Simulation summary

HSE06 hybrid DFT predicts that the complex formed by a F-on-O substitution and a H interstitial defect in corundum (aluminum(III) oxide) (q = -1, S = 1/2, approximately C1 symmetry) (remark: this charge is never the stable one) has a net spin on all the Al atoms of 0.52 electrons, a net spin on all the F atoms of 0.07 electrons, a net spin on all the H atoms of 0.14 electrons and a net spin on all the O atoms of 0.27 electrons.